{"compound": "LaYBiAs", "space_group": "R3m", "method": "r2SCAN+rVV10", "V/N [A^3/atom]": 30.1}